Computed values

We ran LDA on the point defect Vac_Se (q = 0) (site 5 of 6) in ZrSn4S4Se6 (#156) (supercell of 45 atoms) (remark: doubtful: the moment doesn't fit the electron count, so bands are partly filled on this k-mesh) and found that its calculated ε(lowest unoccupied) − ε(highest occupied) is 0.000 eV.
We ran r²SCAN on Cr substituting for Re in Cs3ReO4 (Imm2) (1 in 4) and found that its calculated ε(lowest unoccupied) − ε(highest occupied) is 0.508 eV.
We ran GGA-PBEsol on the point defect Vac_As (q = 0) (site 2 of 5) in Ga6As5Sb (#6) (supercell of 48 atoms) and found that its calculated ε(lowest unoccupied) − ε(highest occupied) is 0.000 eV.
We ran PBEsol+D3(BJ) on the point defect Vac_Al (q = 0) (next to 2 P and 2 Sb) in Al4P2AsSb (#38) (supercell of 32 atoms) and found that its calculated ε(lowest unoccupied) − ε(highest occupied) is 0.000 eV.
When the point defect Vac_Ge (q = 0) in ordered Si0.5Ge0.5 (#91) (supercell of 64 atoms) is calculated with GGA-PBEsol, the calculated ε(lowest unoccupied) − ε(highest occupied) is 0.000 eV.
We ran vdW-DF3-opt2 on the point defect Zn_Fe (site 1 of 3) in W2Fe3Al2 (#160) (1-in-12 replacement) and found that its calculated ε(lowest unoccupied) − ε(highest occupied) is 0.000 eV.
We ran DD-r2SCANH on the point defect O_F (next to 8 F, 1 La, 1 Na and 2 Sr) in NaSrLaF6 (#143) (5.56% O doping) and found that its calculated ε(lowest unoccupied) − ε(highest occupied) is 7.591 eV, its total magnetic moment per cell is 1 μB and its maximum atom-resolved spin moment is 0.928 μB.
We ran r²SCAN on AgIn3Sb2Te2 (#115) and found that its calculated ε(lowest unoccupied) − ε(highest occupied) is 0.059 eV.